DFT results

Hf₄ZnAlN₂ (P6̄m2) by r2SCAN+SOC (remark: doubtful: it includes the strain energy of another functional's geometry) => formation energy per atom -1.11 eV per atom